Computed values

We ran r2SCAN+rVV10 on Eu₄OBr₆ (space group #186) and found that its root-mean-square displacement of Eu along one axis at 0 K is 0.041 Å, its root-mean-square displacement of O along one axis at 0 K is 0.059 Å and its root-mean-square displacement of Br along one axis at 0 K is 0.050 Å.
We ran DFT-r2SCAN on DyAl3 (space group R-3m) and found that its root-mean-square displacement of Dy along one axis at 0 K is 0.031 Å and its root-mean-square displacement of Al along one axis at 0 K is 0.053 Å.
When Ba₅Sb₂O₂ (space group #123) is calculated with r2SCAN+rVV10, the root-mean-square displacement of Ba along one axis at 0 K is 0.044 Å, the root-mean-square displacement of Sb along one axis at 0 K is 0.044 Å and the root-mean-square displacement of O along one axis at 0 K is 0.069 Å.
We ran DFT-r2SCAN on La3SbN2 (space group Pmmn) and found that its root-mean-square displacement of La along one axis at 0 K is 0.037 Å, its root-mean-square displacement of Sb along one axis at 0 K is 0.041 Å and its root-mean-square displacement of N along one axis at 0 K is 0.062 Å.
We ran r2SCAN+U on GaPdNiF₆ (space group #15) and found that its root-mean-square displacement of Ni along one axis at 0 K is 0.044 Å, its root-mean-square displacement of Pd along one axis at 0 K is 0.043 Å, its root-mean-square displacement of Ga along one axis at 0 K is 0.041 Å and its root-mean-square displacement of F along one axis at 0 K is 0.064 Å.
We ran DFT-r2SCAN on CaCu4Al8 (space group I4/mmm) and found that its root-mean-square displacement of Ca along one axis at 0 K is 0.047 Å, its root-mean-square displacement of Cu along one axis at 0 K is 0.044 Å and its root-mean-square displacement of Al along one axis at 0 K is 0.052 Å.
We ran DFT-r2SCAN on ZrBa₆O₈ (space group #225) and found that its root-mean-square displacement of Ba along one axis at 0 K is 0.040 Å, its root-mean-square displacement of Zr along one axis at 0 K is 0.034 Å and its root-mean-square displacement of O along one axis at 0 K is 0.064 Å.
When Al2TeSe4 (space group I4/m) is calculated with r2SCAN+rVV10, the root-mean-square displacement of Al along one axis at 0 K is 0.054 Å, the root-mean-square displacement of Te along one axis at 0 K is 0.042 Å and the root-mean-square displacement of Se along one axis at 0 K is 0.044 Å.
We ran DFT-r2SCAN on HfCuSi2 (space group P4/nmm) and found that its root-mean-square displacement of Hf along one axis at 0 K is 0.028 Å, its root-mean-square displacement of Cu along one axis at 0 K is 0.041 Å and its root-mean-square displacement of Si along one axis at 0 K is 0.048 Å.
We ran DFT-r2SCAN on D019 Ni₃Zr and found that its root-mean-square displacement of Zr along one axis at 0 K is 0.034 Å and its root-mean-square displacement of Ni along one axis at 0 K is 0.040 Å.
We ran r2SCAN+rVV10 on NdTeCl (space group P4/nmm) and found that its root-mean-square displacement of Nd along one axis at 0 K is 0.036 Å, its root-mean-square displacement of Te along one axis at 0 K is 0.038 Å and its root-mean-square displacement of Cl along one axis at 0 K is 0.053 Å.
When Er₂SiO₄Se (space group #57) is calculated with DFT-r2SCAN, the root-mean-square displacement of Er along one axis at 0 K is 0.032 Å, the root-mean-square displacement of Si along one axis at 0 K is 0.039 Å, the root-mean-square displacement of O along one axis at 0 K is 0.053 Å and the root-mean-square displacement of Se along one axis at 0 K is 0.041 Å.
We ran r2SCAN+rVV10 on In₂Ag₅Cl₁₂ (space group #12) and found that its root-mean-square displacement of Ag along one axis at 0 K is 0.055 Å, its root-mean-square displacement of In along one axis at 0 K is 0.044 Å and its root-mean-square displacement of Cl along one axis at 0 K is 0.064 Å.
When CuRbC₂ (space group #123) is calculated with DFT-r2SCAN, the root-mean-square displacement of Rb along one axis at 0 K is 0.062 Å, the root-mean-square displacement of Cu along one axis at 0 K is 0.056 Å and the root-mean-square displacement of C along one axis at 0 K is 0.071 Å.
When AlSr₂O₃F (space group #129) is calculated with DFT-r2SCAN, the root-mean-square displacement of Sr along one axis at 0 K is 0.037 Å, the root-mean-square displacement of Al along one axis at 0 K is 0.042 Å, the root-mean-square displacement of O along one axis at 0 K is 0.054 Å and the root-mean-square displacement of F along one axis at 0 K is 0.070 Å.
When SrHf4(AsO4)6 (space group R-3) is calculated with DFT-r2SCAN, the root-mean-square displacement of Sr along one axis at 0 K is 0.055 Å, the root-mean-square displacement of Hf along one axis at 0 K is 0.030 Å, the root-mean-square displacement of As along one axis at 0 K is 0.036 Å and the root-mean-square displacement of O along one axis at 0 K is 0.064 Å.